monoclinic La4GePTe2 (P2/m) by optPBE-vdW => ΔE_f -1.53 eV per atom
cubic Hf-Au compound Hf3Au (Pm-3n) by BEEF-vdW => ΔE_f -0.21 eV per atom
monoclinic lead cadmium selenide (Pb5CdSe6) (C2/m) by DFT (LDA) (remark: doubtful: it includes the strain energy of another functional's geometry) => ΔE_f -0.49 eV per atom
orthorhombic yttrium zinc germanide (YZn2Ge) (Amm2) by DFT (r2SCAN) => ΔE_f -0.45 eV per atom